Computed values

Within DFT-r2SCAN, Rh5AgZn6 (Immm) is found to have an orbital-resolved DOS at EF for Rh 4d (eV⁻¹ per Rh atom) of 0.65, an orbital-resolved DOS at EF for Ag 4d (eV⁻¹ per Ag atom) of 0.058 and an orbital-resolved DOS at EF for Zn 3d (eV⁻¹ per Zn atom) of 0.015.
Within DFT-r2SCAN, Cu4Au3 (I4/mmm) is found to have an electronic DOS at the Fermi energy of 0.28 per eV per atom.
Y2Cu (Pnma) was studied in DFT-r2SCAN, where its real relative permittivity (n² − k²) at 633 nm equals -3.0 and its absorptive part ε2 of the complex permittivity for 633 nm light equals 17.
Within DFT-r2SCAN, Y6MgSi2S14 (P3) is found to have an average Bader volume of Y of 14.5 Å3, an average Bader volume of Mg of 5.3 Å3, an average Bader volume of Si of 5.3 Å3 and an average Bader volume of S of 26.9 Å3.
Within r2SCAN+U, CaCrO3 (C2/c) is found to have a principal component of the electric field gradient at the calcium site of -1.63 ×10²¹ V/m², a calcium electric field gradient (EFG) asymmetry parameter of 0.69, an unsigned quadrupole coupling constant (QCC) of Ca of 1.61 MHz, a highest nuclear quadrupole resonance frequency of calcium of 0.328 MHz, a principal component of the electric field gradient at the chromium site of -6.79 ×10²¹ V/m² and a chromium electric field gradient (EFG) asymmetry parameter of 0.34.
Within DFT-r2SCAN, HoAuGe (P63mc) is found to have a Fermi-level DOS including spin-orbit effects of 0.11 per eV per atom.
Within DFT-r2SCAN, Zr4IrCu (P4/mmm) is found to have a perceptual lightness L* of 81, a CIELAB red-green coordinate a* of 0.00, a b* (CIELAB color) of 1 and a C* (CIELAB color) of 1.
Within r2SCAN shifted to the HSE06 gap, Y3O3S (R-3) is found to have a theoretical absorption onset relative to the band gap of 0.44 eV, a photon energy at which the direct absorption coefficient reaches 10 μm⁻¹ of 1.99 eV, an optical absorption coefficient for vertical transitions at a wavelength of 589 nm of 22 per μm and an ideal PCE at 0.5 μm absorber thickness (direct transitions only) of 18.5 %.
Within r2SCAN+rVV10, Rb2GeSe3 (P-1) is found to have an average Bader charge of Rb of 0.82 e, an average Bader charge of Ge of 1.04 e and an average Bader charge of Se of -0.89 e.
Within DFT-r2SCAN, Sc3RhIr2 (P4/mmm) is found to have a bulk elastic modulus of 170 GPa.
CsTl2Mn3Cl9 (R-3m) was studied in r2SCAN+U+rVV10, where its E_above_hull equals 20 meV/atom, its ρ equals 4.38 g cm⁻³ and its heat of formation with spin-orbit effects included equals -1.601 eV/atom.
Within r2SCAN with spin–orbit coupling, MnCo (Pm-3m) is found to have an orbital moment of Mn for a-axis magnetisation of 0.009 Bohr magnetons and an orbital moment of Co for a-axis magnetisation of 0.023 Bohr magnetons.